DFT results

r²SCAN gives Mn23C6 [Fm-3m] a magnetisation μ_0M of 0.33 T and a spin polarization at the Fermi level of -20 %.
r²SCAN gives CoBiSb [No. 31] a mean net atomic charge of Co from Bader analysis of -0.19 e, a mean net atomic charge of Bi from Bader analysis of 0.12 e and a mean net atomic charge of Sb from Bader analysis of 0.07 e.
r²SCAN predicts that Sr3Pd4As4 [No. 71] has a mean atomic volume of 21.8 Å3/atom.
r²SCAN predicts that Ti5FeCo4 [No. 123] has a log-log slope of magnetic moment versus volume of 2.65 and a modulus of hydrostatic compression of 153 GPa.
r²SCAN predicts that MgMn2Ga2 [No. 127] has a first-neighbor distance r(Mn–Ga) of 2.53 Å and a first-neighbor distance r(Mg–Ga) of 2.87 Å.
r²SCAN gives Y6SnSi2 [No. 71] a Si 3p orbital occupancy per atom of 3.1 and a DOS-weighted average of E − E_F over occupied Si 3p states of -2.66 eV.
r2SCAN+U shifted to the HSE06 gap gives Ag3FeF8 [No. 1] a refractive index at 589 nm for light polarized nearly perpendicular to the ab plane of 0.53, a n(589 nm) at 8° from the a axis of 0.86 and a principal refractive index at 589 nm approximately along b* of 1.60.
r²SCAN gives CaYPd2Al4 [No. 38] a resistivity × MFP, worst axis of 19.2 ×10⁻¹⁶ Ω m².
r2SCAN+SOC gives SrCdGeCl6 [P42nm] a valence-band spin splitting of 8 meV and a conduction-band spin splitting Δ_c of 59 meV.
r2SCAN+rVV10 predicts that C16H15NO3 [No. 2] has a distance to the convex hull of 226 meV/atom, an atomization energy per atom of 5.05 eV/atom and a ρ_calc of 1.38 g/cm³.
r²SCAN gives BaYMnS4 [No. 2] a mean net atomic charge of Ba from Bader analysis of 1.52 e, a mean net atomic charge of Y from Bader analysis of 2.04 e, a mean net atomic charge of Mn from Bader analysis of 1.18 e and a mean net atomic charge of S from Bader analysis of -1.18 e.
r²SCAN gives ErRhGe [Pnma] a CIE 1976 lightness of 73, a CIE 1976 a* coordinate of -4, a color parameter b* of 2 and a C* of 5.